First-principles data

Sc2CuS(110) surface [Cmcm], 10.5 Å thin film by PBEsol => density of states within about 0.2 eV of the Fermi energy 0.769 states/eV per atom
CaMnFeSi2(100) surface [I-4m2], 3.8 Å thin film by r²SCAN (remark: doubtful) => density of states within about 0.2 eV of the Fermi energy 0.576 states/eV per atom, spin polarization P close to the Fermi level -19.89 %
NaAlSe2(110) surface [I-42d], 4.7 Å thin film by rev-vdW-DF2 (remark: doubtful: it includes the strain energy of another functional's geometry) => surface energy 0.31 J m⁻²
Mo4SSe2Te5 [Cm], Br substituting for Se (site 2 of 2), 1 in 4 by rVV10 => substitution energy E_sub 0.66 eV
MgZnSeTe [R3m], neutral zinc vacancy defect (VZn), 28-atom supercell, referenced to the pure elements by PBEsol => formation enthalpy 2.51 eV
CuAl4(10-11) surface [R-3m], 7.3 Å thin film by HSE06 (remark: doubtful) => density of states within about 0.2 eV of the Fermi energy 0.327 states/eV per atom
LaNi2Al5 [Immm], (010) surface, 17.5 Å film by PBEsol => computed VBM–CBM gap 0.00 eV
Ta2Ir2AlSb [I-42d] by TASK => computed lowest direct band-gap energy E_dir 1.110 eV
La5Ag2In [I4/mcm], neutral lanthanum vacancy defect (VLa) (14-fold site), 32-atom supercell, referenced to the pure elements by HSE06 (remark: doubtful: it includes the strain energy of another functional's geometry) => formation enthalpy 1.29 eV
Mo2STe3 [P-6m2] by HSE06 => computed electronic gap between occupied and empty levels 0.000 eV
YHfSb [P4/nmm] by LDA => lowest q = 0 optical phonon frequency ν_opt (minus sign if imaginary) 88.17 1/cm
Zr3Ta3Ir2 [R32] by BEEF-vdW => computed VBM–CBM gap 0.00 eV